Computed values

formula & symmetry & system & theory & minimum optical phonon frequency ω_min at the Γ point (imaginary modes negative) [cm⁻¹] \\
\hline
θ-TaN & P-6m2 & +3.6% uniaxial strain along [0001] & PET-OMat-S (machine-learned potential) & 479.9 \\
ordered Sn0.5Si0.5S2 & I-4 & - & PET-OMat-S (machine-learned potential) & 83.40 \\